According to r2SCAN, Cu2GaAlS4 (I-4) has an electrons per atom (filled shells, S 3p) of 4.8 and a band centre from the valence band top (filled shells, S 3p) of -4.27 eV.
At the r²SCAN+rVV10 level, C9H11ClN2O (P-1, #2) shows an electrons per atom (filled shells, N 2p) of 3.6, a band centre from the valence band top (filled shells, N 2p) of -6.84 eV, an electrons per atom (filled shells, Cl 3p) of 5.7 and a band centre from the valence band top (filled shells, Cl 3p) of -1.37 eV.
According to r2SCAN, Zr4AlSn (I422, #97) has an electrons per atom (filled shells, Sn 5p) of 3.0 and a band centre from the Fermi level (filled shells, Sn 5p) of -2.72 eV.
According to r2SCAN, Y5Au2Sn (I4/mcm) has an electrons per atom (filled shells, Sn 5p) of 3.3 and a band centre from the Fermi level (filled shells, Sn 5p) of -2.05 eV.
At the r²SCAN+rVV10 level, C14H2F10N2 (P2_1/c, #14) shows an electrons per atom (filled shells, C 2p) of 2.3, a band centre from the valence band top (filled shells, C 2p) of -5.85 eV, an electrons per atom (filled shells, H 1s) of 0.7, a band centre from the valence band top (filled shells, H 1s) of -5.92 eV, an electrons per atom (filled shells, N 2p) of 3.3 and a band centre from the valence band top (filled shells, N 2p) of -3.49 eV.
At the r²SCAN+rVV10 level, C14H8CuF4N4O4 (P-1, #2) shows an electrons per atom (filled shells, Cu 3d) of 9.3, a band centre from the valence band top (filled shells, Cu 3d) of -2.19 eV, an electrons per atom (filled shells, C 2p) of 2.4, a band centre from the valence band top (filled shells, C 2p) of -5.72 eV, an electrons per atom (filled shells, O 2p) of 4.7 and a band centre from the valence band top (filled shells, O 2p) of -3.85 eV.
According to r2SCAN, Ba6PtAgAu (P-31c, #163) has an electrons per atom (filled shells, Ba 5p) of 6.0, a band centre from the Fermi level (filled shells, Ba 5p) of -14.53 eV, an electrons per atom (filled shells, Pt 5d) of 9.5, a band centre from the Fermi level (filled shells, Pt 5d) of -3.12 eV, an electrons per atom (filled shells, Ag 4d) of 9.9 and a band centre from the Fermi level (filled shells, Ag 4d) of -5.01 eV.
According to r2SCAN, FePd9Sb2 (P4/mmm) has an electrons per atom (filled shells, Sb 5p) of 3.1 and a band centre from the Fermi level (filled shells, Sb 5p) of -5.00 eV.
At the r2SCAN level, Hf3VFe4 (P4/mmm) shows an electrons per atom (filled shells, Hf 5d) of 3.2, a band centre from the Fermi level (filled shells, Hf 5d) of -2.39 eV, an electrons per atom (filled shells, V 3d) of 3.9, a band centre from the Fermi level (filled shells, V 3d) of -2.21 eV, an electrons per atom (filled shells, Fe 3d) of 6.8 and a band centre from the Fermi level (filled shells, Fe 3d) of -2.06 eV.
At the r²SCAN+rVV10 level, Cs3LiCe2Te6 (C2/m, #12) shows an electrons per atom (filled shells, Cs 5p) of 6.0, a band centre from the valence band top (filled shells, Cs 5p) of -8.29 eV, an electrons per atom (filled shells, Ce 5d) of 2.1, an electrons per atom (filled shells, Ce 4f) of 1.0, a band centre from the valence band top (filled shells, Ce 4f) of -0.37 eV and an electrons per atom (filled shells, Te 5s) of 1.7.
At the r2SCAN level, Zr2AlN (R-3m, #166) shows an electrons per atom (filled shells, Zr 4d) of 2.8, a band centre from the Fermi level (filled shells, Zr 4d) of -2.86 eV, an electrons per atom (filled shells, Al 3p) of 2.2, a band centre from the Fermi level (filled shells, Al 3p) of -2.66 eV, an electrons per atom (filled shells, N 2p) of 4.0 and a band centre from the Fermi level (filled shells, N 2p) of -5.38 eV.
According to r2SCAN, Pa3Ni4Si4 (Immm, #71) has an electrons per atom (filled shells, Si 3p) of 2.8 and a band centre from the Fermi level (filled shells, Si 3p) of -3.41 eV.